Compound  Symmetry  System  Theory  Frequency at 50% cumulative lattice thermal conductivity [cm-1]  Frequency at 90% cumulative lattice thermal conductivity [cm-1]
BeBr2  Ibam  at 300 K  r2SCAN+rVV10  81  188
CeCuS<sub>2</sub>  P2<sub>1</sub>/c  at 300 kelvin  DFT-r2SCAN  36  122